With PET-OMat-S (machine-learned potential), we obtain for CrCoBr4 (Cmmm) (at 2 GPa) an average volume per atom of 22.9 Å³ per atom.
With MACE-MPA-0 (machine-learned potential), we obtain for TlInTe5 (I-4, #82) (I-4 site ordering, fraction of unlike pairs = 33%) an average volume per atom of 36.2 Å³ per atom.
Calculations on Zn2TiGeO6 (R3, #146) with DFT-HSE06 yield a computed E_gap of 4.32 eV.
With DFT-PBEsol, we obtain for cadmium diarsenate (Fd-3m, #227) a density of electronic states g(E) within roughly 0.4 eV on either side of the Fermi level of 0.085 states/eV per atom.